First-principles data

compound; symmetry; system; method; calculated band gap [eV]; experimental value
Pd3Si; Pm-3m; on the lattice of Ni3Si; SCAN; 0.0; -
PbMg7S6Se2; P3m1; on the lattice of CdMg7S6Se2; r2SCANh; 2.4; -
CoNiAgSb4; C2/m; +0.5% biaxial strain in the (010) plane; LDA; 0.0; -
Be1 Se2 Te1 Zn2; P3m1; +1.5% biaxial strain parallel to (10-10); TM; 0.7; -
Al3 Ta2 Zn3; Pmmm; lattice fixed to that of Hf2Zn3Al3; MS-B86bl; 0.0; -
S1 Se1 Zn2; R3m; at p = 4.5 GPa; HSE06@PBE; 2.8; -
C4H9NO4Se; Pc; -; r2SCAN; 4.2; -
Br4 Cs1 Li2 Rb1; Imm2; shear strain of +2.4% between the [100] and [010] directions; vdW-DF-C09; 4.3; -
Mo1 Nb1 Ta1 W1; F-43m; -; HSE12s; 0.0; -
Co2 Ni1 Pt6; Fmmm; -; N12; 0.0; -
Cl2 In3 Nb1 P2; Fmm2; -; rev-vdW-DF2; 0.0; -
lead(II) carbonate; Pmmn; -; HSE06; 4.9; PbCO3 (Pnma): band gap 4.4 eV